* O interstitial defect in the vicinity of the orthorhombic Hf0.5Zr0.5O2(100)/a-SiO2 interface, 1.6 Å into the orthorhombic Hf0.5Zr0.5O2 from interface 2, bonded to 2 Hf + 1 O + 1 Zr at charge +2, bonded to 1 Hf + 2 Zr at charge -2, Fermi level at the VBM of orthorhombic Hf0.5Zr0.5O2, against O2 molecules: HISS (remark: one site in one model; its depth differs with its charge; not checked against measurements) formation energy of the defect with charge q = +2 -1.73 eV
* Ir [Fm3̄m, cubic], chlorine-oxygen complex with each atom occupying its own iridium vacancy in an off-centre position, supercell, N_sites = 108: RPBE on rescaled r2SCAN geometries (remark: not checked against measurements; may include binding to the vacancies beside the guests; the two sharing one site, which wasn't tried, may be lower; the interaction reaches far, so further shells and periodic images may matter; only an order of magnitude, with no vibrational entropy) base-10 logarithm of the mass-action constant for pair formation at 100 °C (dilute solution, concentrations per host atom) 22.8, base-10 logarithm of the mass-action constant for pair formation at 400 °C (dilute solution, concentrations per host atom) 12.4